Computed values

At the r2SCAN, Reuss's bound at 300 K level, CaHf(BO₃)₂ (R3̄) shows a Reuss bulk modulus K_R at 300 K (r2SCAN) of 112.8 GPa.
At the DFT (r2SCAN) level, the (211) surface of TiTaRe2 (Fm-3m) shows a surface formation energy of 3.5 J m⁻².
According to DFT (r2SCAN), BaCu₂Zn₉(111) (I4₁/amd) has a surface formation energy of 1.1 J m⁻².
At the r2SCAN+D4 level, Bi₂Ge₄Se₅S₂ (Cm) shows a volumetric mass density of 6.04 g/cm3 and an energy above the convex hull of competing phases of 58 meV/atom.